First-principles data

r2SCAN gives InRh<sub>2</sub>Fe (space group P4/mmm, tetragonal) (at 12 GPa) a volume of 14.1 Å³/atom.
optB88-vdW gives ZrCdF<sub>6</sub> (space group Fm-3m, cubic) a volume of 19.5 Å³/atom.
LDA predicts that In<sub>5</sub>NAs<sub>4</sub> (space group R3m, rhombohedral) has a volume of 25.2 Å³/atom.
r2SCAN+SOC predicts that SnInAuPd<sub>3</sub> (space group P3m1, trigonal) has a density of states within about 0.2 eV of the Fermi level of 0.386 states/eV per atom.
PBEsol gives Ga<sub>2</sub>InP<sub>3</sub> (space group C2/m, monoclinic) a formation energy of -0.21 eV/atom.
MACE-MPA-0 (machine-learned potential) predicts that Cu2ZnGeTe4 (space group I-42m) (-3% uniaxial strain along [110]) has a lowest optical phonon at the zone centre (negative if imaginary) of 48.87 cm⁻¹.
r2SCAN gives HgGa2S2Se2 (space group C2) (at 3 GPa) a lattice constant a of 7.793 Å, a lattice constant b of 10.35 Å, a lattice constant c of 5.526 Å, a density of 5.803 g/cm³, a mean distance to the nearest neighbour of 2.345 Å and a longest distance from Ga to its first shell of neighbours of 2.393 Å.
PBEsol0 predicts that Zn<sub>4</sub>MgSSe<sub>4</sub> (space group R3m, rhombohedral) has a calculated smallest direct gap of 3.184 eV.
HSE06 gives Y2ZnGa3Al4 (space group P-4m2) a calculated band gap of 0.00 eV.
PET-OMAD-S (machine-learned potential) predicts that AlGa<sub>4</sub>YN<sub>6</sub> (space group P3m1, trigonal) has a formation energy of -0.81 eV/atom.
PBEsol gives BaPdGe3 (space group I4mm) a volume of 21.1 Å³/atom.
LDA gives ordered Rb<sub>0.5</sub>Cs<sub>0.5</sub>Br (space group R-3m, rhombohedral) a volume of 40.1 Å³/atom.
optB88-vdW predicts that CaP<sub>2</sub>N<sub>4</sub> (space group Cc, monoclinic) has an electron effective mass of 0.91 m_e.
r2SCAN predicts that AlIn<sub>2</sub>ScN<sub>4</sub> (space group C2/m, monoclinic) (remark: without LO-TO splitting) has a highest zone-center phonon of 641 cm-1.
When HfO2 (monoclinic, P21/c) is measured, the formation enthalpy is -1144.7 kJ/mol (298 K). r2SCAN predicts that HfO2 (space group Pbcn) has a formation energy of -3.78 eV/atom.
AM05 predicts that CaAgAsS<sub>4</sub> (space group I-4, tetragonal) has a formation energy of -0.50 eV/atom.